{"compound": "SrLaZnRuO6", "space_group": "Pc", "system": "(100) surface", "method": "r2SCAN", "remark": "may be polar", "surface energy σ [J m⁻²]": 1.3}